{"compound": "bond cleavage in gaseous TaCl3Br2⁻ yielding TaCl3Br⁻ and a neutral Br atom", "method": "ωB97M-V//ωB97X-D3(BJ)", "remark": "not checked against measurements; far from the other functionals; a ground state's spin is unsure", "energy of dissociation at 0 K [eV]": 3.56}
{"compound": "gas-phase dissociation AlMe(SH)⁺ → AlMe + SH⁺", "method": "ωB97M-V//ωB97X-D3(BJ)", "remark": "not checked against measurements", "energy of dissociation at 0 K [eV]": 6.27}
{"compound": "gas-phase dissociation AlBr3(OMe2)⁺ → AlBr2(OMe2)⁺ + Br", "method": "ωB97M-V//ωB97X-D3(BJ)", "remark": "not checked against measurements", "energy of dissociation at 0 K [eV]": 0.96}
{"compound": "gas-phase dissociation acnac⁻ → CH3C(O)CHC(CH3)NCH2 + H⁻", "system": "parent molecule: the neutral radical of the 4-methylamino-3-penten-2-onato ligand", "method": "ωB97M-V//ωB97X-D3(BJ)", "remark": "not checked against measurements", "energy of dissociation at 0 K [eV]": 3.44}